Relaxed structures from a DFT study of EtOH adsorbed on bare tetragonal SrTiO3(001), TiO2-ended

They can include metastable forms and reference structures, such as a clean host or a free molecule. Learned potentials proposed many of the starting structures, and made any amorphous part.

A slab (C2H6O65Sr16Ti24), relaxed in r2SCAN+rVV10 with the first 40 atoms held:
113
Lattice="11.0046 0 0 0 11.0046 0 0 0 29" pbc="T T F"
O 1.368 1.44 5.019
O 4.113 1.425 5.011
O 6.871 1.44 5.019
O 9.615 1.425 5.011
O 1.376 4.192 5.007
O 4.133 4.176 5
O 6.878 4.192 5.007
O 9.636 4.176 5
O 1.368 6.943 5.019
O 4.113 6.928 5.011
O 6.871 6.943 5.019
O 9.615 6.928 5.011
O 1.376 9.694 5.007
O 4.133 9.679 5
O 6.878 9.694 5.007
O 9.636 9.679 5
Ti 2.747 2.672 5.094
Ti 8.249 2.672 5.094
Ti 5.495 5.42 5.092
Ti 10.997 5.42 5.092
Ti 2.747 8.175 5.094
Ti 8.249 8.175 5.094
Ti 5.495 10.922 5.092
Ti 10.997 10.922 5.092
Sr -0.001 2.709 6.84
Sr 5.502 2.709 6.84
Sr 2.739 5.46 6.839
Sr 8.241 5.46 6.839
Sr -0.001 8.211 6.84
Sr 5.502 8.211 6.84
Sr 2.739 10.963 6.839
Sr 8.241 10.963 6.839
O 5.492 0.015 6.94
O 10.994 0.015 6.94
O 2.755 2.787 6.94
O 8.258 2.787 6.94
O 5.492 5.518 6.94
O 10.994 5.518 6.94
O 2.755 8.29 6.94
O 8.258 8.29 6.94
O 1.495 1.288 8.879
O 6.999 1.29 8.876
O 4.248 1.534 8.889
O 9.748 1.533 8.888
Ti 2.745 2.666 8.892
Ti 8.245 2.675 8.888
O 1.252 4.04 8.899
O 6.758 4.041 8.891
O 4.004 4.279 8.918
O 9.506 4.282 8.908
Ti 5.472 5.431 8.892
Ti 10.981 5.427 8.89
O 1.494 6.788 8.899
O 7.003 6.791 8.881
O 4.255 7.027 8.889
O 9.751 7.033 8.888
Ti 2.749 8.175 8.935
Ti 8.247 8.173 8.893
O 1.251 9.544 8.906
O 6.758 9.544 8.905
O 4.007 9.788 8.907
O 9.505 9.785 8.908
Ti 5.478 10.926 8.89
Ti 10.981 10.925 8.889
O 0.002 0.037 10.845
O 5.521 0.038 10.846
O 8.253 2.753 10.849
O 5.531 5.516 10.846
O 2.743 2.744 10.853
Sr 5.473 2.744 10.934
Sr 10.979 2.728 10.933
Sr 2.717 5.483 10.947
Sr 8.212 5.484 10.937
O 11 5.515 10.855
O 8.274 8.249 10.853
Sr 10.985 8.232 10.945
O 2.783 8.261 10.855
Sr 8.224 10.982 10.936
Sr 5.457 8.242 10.97
Sr 2.725 10.956 10.966
Ti 5.447 0.023 12.688
Ti 10.92 0.002 12.685
Ti 2.674 2.739 12.694
Ti 8.173 2.748 12.692
Ti 5.423 5.496 12.689
Ti 10.906 5.471 12.694
Ti 8.178 8.246 12.696
O 1.423 9.625 12.733
O 1.422 1.374 12.817
O 4.171 1.385 12.791
O 6.926 1.389 12.803
O 9.668 1.367 12.783
O 1.424 4.13 12.784
O 4.179 4.125 12.765
O 6.934 4.133 12.781
O 9.678 4.108 12.781
O 1.4 6.878 12.784
O 4.167 6.86 12.75
O 6.917 6.894 12.794
O 9.672 6.859 12.81
Ti 2.629 8.201 12.787
O 6.956 9.643 12.776
O 9.7 9.619 12.79
O 4.233 9.656 12.811
H 3.823 9.061 14.622
H 0.36 8.448 14.892
O 3.041 8.53 14.874
H 2.008 10.303 15.165
C 2.152 9.347 15.677
C 0.85 8.608 15.854
H 1.021 7.64 16.328
H 0.183 9.19 16.492
H 2.646 9.521 16.637

A slab (C2H6O65Sr16Ti24), relaxed in r2SCAN+rVV10 with the first 40 atoms held:
113
Lattice="11.0046 0 0 0 11.0046 0 0 0 29" pbc="T T F"
O 1.368 1.44 5.019
O 4.113 1.425 5.011
O 6.871 1.44 5.019
O 9.615 1.425 5.011
O 1.376 4.192 5.007
O 4.133 4.176 5
O 6.878 4.192 5.007
O 9.636 4.176 5
O 1.368 6.943 5.019
O 4.113 6.928 5.011
O 6.871 6.943 5.019
O 9.615 6.928 5.011
O 1.376 9.694 5.007
O 4.133 9.679 5
O 6.878 9.694 5.007
O 9.636 9.679 5
Ti 2.747 2.672 5.094
Ti 8.249 2.672 5.094
Ti 5.495 5.42 5.092
Ti 10.997 5.42 5.092
Ti 2.747 8.175 5.094
Ti 8.249 8.175 5.094
Ti 5.495 10.922 5.092
Ti 10.997 10.922 5.092
Sr -0.001 2.709 6.84
Sr 5.502 2.709 6.84
Sr 2.739 5.46 6.839
Sr 8.241 5.46 6.839
Sr -0.001 8.211 6.84
Sr 5.502 8.211 6.84
Sr 2.739 10.963 6.839
Sr 8.241 10.963 6.839
O 5.492 0.015 6.94
O 10.994 0.015 6.94
O 2.755 2.787 6.94
O 8.258 2.787 6.94
O 5.492 5.518 6.94
O 10.994 5.518 6.94
O 2.755 8.29 6.94
O 8.258 8.29 6.94
O 1.496 1.291 8.878
O 7 1.282 8.883
O 4.248 1.53 8.899
O 9.751 1.532 8.887
Ti 2.752 2.676 8.891
Ti 8.242 2.671 8.89
O 1.251 4.044 8.903
O 6.759 4.031 8.896
O 3.998 4.279 8.911
O 9.505 4.282 8.914
Ti 5.481 5.422 8.938
Ti 10.974 5.424 8.893
O 1.496 6.795 8.887
O 7.002 6.792 8.889
O 4.245 7.034 8.905
O 9.754 7.035 8.882
Ti 2.745 8.175 8.89
Ti 8.25 8.169 8.889
O 1.253 9.546 8.9
O 6.754 9.541 8.901
O 4.002 9.786 8.9
O 9.508 9.789 8.898
Ti 5.477 10.925 8.892
Ti 10.979 10.931 8.888
O 0.009 0.028 10.85
O 2.745 2.745 10.849
O 8.264 2.74 10.849
O 8.287 8.276 10.838
O 5.505 0.006 10.853
Sr 10.981 2.733 10.935
O 0.009 5.535 10.852
Sr 2.719 5.48 10.941
O 5.529 5.501 10.858
Sr 5.479 8.223 10.945
Sr 10.975 8.231 10.933
O 2.754 8.275 10.853
Sr 2.721 10.992 10.933
Sr 8.217 10.972 10.933
Sr 5.48 2.752 10.97
Sr 8.194 5.464 10.976
Ti 2.665 2.739 12.693
Ti 8.194 2.707 12.692
O 4.176 4.121 12.744
Ti 10.927 5.493 12.694
O 6.923 6.899 12.719
Ti 8.182 8.246 12.678
Ti 2.652 8.272 12.692
Ti 5.425 10.997 12.694
Ti 10.926 10.996 12.691
O 1.417 1.388 12.789
O 4.169 1.365 12.79
O 6.926 1.354 12.782
O 9.677 1.363 12.806
O 1.436 4.139 12.781
O 6.971 4.081 12.833
O 9.702 4.116 12.772
Ti 5.363 5.527 12.794
O 1.416 6.903 12.789
O 4.15 6.872 12.785
O 9.662 6.864 12.813
O 4.186 9.613 12.801
O 6.935 9.623 12.79
O 9.694 9.624 12.77
O 1.429 9.652 12.787
H 6.521 4.608 14.594
H 5.513 7.968 14.801
O 5.875 5.294 14.867
H 7.502 6.528 15.208
C 6.541 6.292 15.676
C 5.661 7.51 15.781
H 4.688 7.242 16.196
H 6.128 8.241 16.444
H 6.723 5.844 16.656

A slab (C2H6O65Sr16Ti24), relaxed in r2SCAN+rVV10 with the first 40 atoms held:
113
Lattice="11.0046 0 0 0 11.0046 0 0 0 29" pbc="T T F"
O 1.368 1.44 5.019
O 4.113 1.425 5.011
O 6.871 1.44 5.019
O 9.615 1.425 5.011
O 1.376 4.192 5.007
O 4.133 4.176 5
O 6.878 4.192 5.007
O 9.636 4.176 5
O 1.368 6.943 5.019
O 4.113 6.928 5.011
O 6.871 6.943 5.019
O 9.615 6.928 5.011
O 1.376 9.694 5.007
O 4.133 9.679 5
O 6.878 9.694 5.007
O 9.636 9.679 5
Ti 2.747 2.672 5.094
Ti 8.249 2.672 5.094
Ti 5.495 5.42 5.092
Ti 10.997 5.42 5.092
Ti 2.747 8.175 5.094
Ti 8.249 8.175 5.094
Ti 5.495 10.922 5.092
Ti 10.997 10.922 5.092
Sr -0.001 2.709 6.84
Sr 5.502 2.709 6.84
Sr 2.739 5.46 6.839
Sr 8.241 5.46 6.839
Sr -0.001 8.211 6.84
Sr 5.502 8.211 6.84
Sr 2.739 10.963 6.839
Sr 8.241 10.963 6.839
O 5.492 0.015 6.94
O 10.994 0.015 6.94
O 2.755 2.787 6.94
O 8.258 2.787 6.94
O 5.492 5.518 6.94
O 10.994 5.518 6.94
O 2.755 8.29 6.94
O 8.258 8.29 6.94
O 1.492 1.285 8.887
O 7.002 1.286 8.88
O 4.255 1.524 8.889
O 9.749 1.531 8.896
Ti 2.748 2.669 8.937
Ti 8.243 2.67 8.893
O 1.254 4.044 8.915
O 6.758 4.04 8.898
O 4.008 4.284 8.913
O 9.507 4.283 8.911
Ti 5.478 5.422 8.889
Ti 10.979 5.426 8.89
O 1.494 6.791 8.874
O 7.001 6.794 8.87
O 4.245 7.033 8.889
O 9.749 7.034 8.892
Ti 2.743 8.173 8.891
Ti 8.246 8.178 8.888
O 1.253 9.54 8.897
O 6.757 9.542 8.894
O 4.004 9.781 8.918
O 9.507 9.784 8.906
Ti 5.471 10.93 8.89
Ti 10.986 10.93 8.891
O 0.005 0.011 10.849
O 5.527 0.018 10.849
O 5.537 5.551 10.838
O 8.254 8.257 10.85
O 2.776 2.734 10.858
Sr 10.98 2.732 10.943
O 8.256 2.758 10.852
O 0.007 5.544 10.853
Sr 2.717 5.469 10.941
Sr 8.214 5.477 10.934
O 2.743 8.238 10.852
Sr 5.473 8.23 10.929
Sr 10.98 8.244 10.934
Sr 8.225 10.984 10.937
Sr 5.452 2.72 10.971
Sr 2.723 11.003 10.972
Ti 8.176 2.74 12.695
O 4.188 4.136 12.707
Ti 5.429 5.5 12.677
Ti 10.904 5.523 12.692
Ti 2.674 8.242 12.694
Ti 8.174 8.242 12.692
Ti 5.444 10.967 12.69
Ti 10.92 10.993 12.692
O 4.203 1.318 12.838
O 1.411 1.386 12.756
O 6.935 1.382 12.796
O 9.675 1.37 12.788
Ti 2.615 2.775 12.794
O 1.416 4.137 12.776
O 6.927 4.131 12.797
O 9.686 4.133 12.774
O 1.416 6.878 12.815
O 4.164 6.86 12.8
O 6.923 6.891 12.788
O 9.663 6.882 12.796
O 1.436 9.634 12.788
O 4.192 9.595 12.759
O 6.944 9.634 12.797
O 9.688 9.624 12.772
H 3.77 1.865 14.606
H 2.772 5.232 14.785
O 3.128 2.558 14.868
H 4.758 3.79 15.198
C 3.798 3.56 15.67
C 2.921 4.781 15.767
H 1.949 4.519 16.189
H 3.392 5.516 16.422
H 3.98 3.118 16.653
